At the ωB97M-V//ωB97X-D3(BJ) level, gaseous Ni(vtms)(CO)3 (name: tricarbonyl(vinyltrimethylsilane)nickel) shows a C 2p contribution to the orbital occupied by the extra electron in the rearranged anion of 78 %, an O 2p contribution to the orbital occupied by the extra electron in the rearranged anion of 7 %, a contribution from outside the free atoms' occupied shells to the added electron's orbital in the rearranged anion of 6 % and an rms radius of the added electron's orbital after rearrangement of the anion of 2.4 Å.

At the r²SCAN level, cleavage fracture on a (001) plane decorated with Al_Mo substitutional defects in MoSi$_{2}$ in I4/mmm (C11b, Al areal density 2.44 atoms/nm², i.e. 1 per 4 primitive cells of the cleavage plane, no net charge, cleavage between layers separated by 1.33 Å, symmetric Si termination) shows a rigid decohesion energy at an opening of 2.2 Å of 4.013 J/m^2 and a decohesion energy for complete rigid separation of 4.333 J/m^2.

According to rev-vdW-DF2, atomic Br adsorbed on Sc/Si-terminated ScSi(010) (axes c < a < b) (remark: this method missed its lab check) has an adsorption energy (negative values indicate binding) of -4.36 eV and an energy of formation from HBr(g) and H$_{2}$(g) of -2.68 eV.

According to HSE06 ΔSCF on r2SCAN+rVV10 geometries, a Ta atom (in C10H29N5Ta; bonded to 5 N, and to N of the surface) of reacted Ta(NMe2)5 (split into C8H23N4Ta (on N and Si), H (on N) and C2H6N (on Si)) on pristine β-Si$_{3}$N$_{4}$(0001) (coverage 0.67 × 10¹⁴ cm⁻²) (remark: its lab check passed, but had no case like this; the surface is metastable, as it has a lower form; its calibration, in a metal, may not carry over; other products may be lower; less sure for a transition metal in a compound) has a Ta 4f7/2 binding energy (referenced to the vacuum level of the adsorbate-free surface, calibrated to one measured line) of 31.39 eV.

According to RPBE at r2SCAN's lattice, a pair made of a vacant oxygen site and a nitrogen substitutional on oxygen in cubic Y$_{2}$O$_{3}$ (charge 0, C1 symmetry, local vibrational mode: the only one, mainly a stretch of Y-N) (remark: its lab check passed, but had no case like this; may lie within the host's longitudinal optical band) has a ν$_{harm}$ of 639 cm^-1.

At the r²SCAN level, zinc diffusing interstitially in Nb in Im-3m shows a q$_{Bader}$(Zn) at the transition state of -0.93 e, a local magnetic moment on Zn in the transition state of 0 μB, a defect relaxation volume in the saddle-point configuration of 21.5 Å3 and a minimum Zn-Nb distance at the transition state of 2.36 Å.

According to r²SCAN, iridium at a substitutional site in Ge (minimum-energy configuration at every charge state) has an isotropic elastic dipole in charge state +1 with the Fermi level at the VBM (positive for lattice expansion) of -1.2 eV.

According to LAK on r2SCAN geometries, an In atom (bonded to 5 O; 3.64 Å from the defect) at an O vacancy holding two H (charge +2; as one H on metal and a hydroxyl; the missing O was bonded to 3 In and 1 Zn; nearest metals Zn at 1.7 Å, In at 2.0 Å, In at 2.6 Å, In at 3.0 Å and In at 3.6 Å) in amorphous In-Zn oxide (In:Zn = 1:3) (remark: such values missed their lab check, which had only other elements; a learned potential made the glass) has a C_Q (e²qQ/h) of ¹¹⁵In of 259 MHz.

According to DD-RSH-CAM, an iridium substitutional on titanium in cubic TiSrO$_{3}$ in Pm-3m (remark: a charge may not be stable) has an E$_{ZPL}$ (electron capture, initial charge +1) of 2.19 eV, a relaxation energy for electron capture in charge state +1 of 0.87 eV, a ⟨ħω⟩ (e⁻ capture, initial q = +1) of 86 meV, a S (Huang–Rhys, lower bound) for e⁻ capture at q = +1 of 10.2, a classical barrier for nonradiative electron capture in the +1 charge state of 0.50 eV and a luminescence peak if a centre of charge +1 captures an electron radiatively of 1.32 eV.

At the r2SCAN+rVV10 on rev-vdW-DF2 geometries level, an ordered monolayer of the carboxylic acid C7H5F9O2 (R-COOH → RCOO* + ½ H2, R = 1H,1H,2H,2H-perfluorohexyl) on bare Ta(110) substrate (surface density 2.61 molecules per nm², 1 in each cell) (remark: not checked against measurements) shows a WF of the uncoated surface of 5.02 eV.

According to r2SCAN+rVV10, the band of the rock of SiH3 bonded to Ge (2 modes per cell) at the reacting site after the step Si2H6(g) → SiH3* + SiH3* (at neighbouring atoms of two dimers in one row (bare Si and bare Ge)) on otherwise H-covered Si(001)-2×1 (2.4 nm² cell) (remark: not checked against measurements; the product may have lower forms) has an I$_{IR}$ per cell (E ⊥ surface) of 0.1 km/mol.

At the HSE06 ΔSCF on r2SCAN+rVV10 geometries level, a C atom (in C6H15HfO3; bonded to 2 H, O and C; one of 3 alike) of the adsorbed product of the step O-H* + Hf(OEt)4 → O-Hf(OEt)3* + EtOH on (101) face of alpha-cristobalite SiO$_{2}$ carrying 4.9 hydroxyls per square nanometre as single silanols (coverage 0.61 × 10¹⁴ cm⁻²) (remark: not checked against measurements; the product may have lower forms) shows a core-level C 1s binding-energy shift (relative to C bonded to 2 H, O and C in gaseous Hf(OEt)4) of -0.13 eV.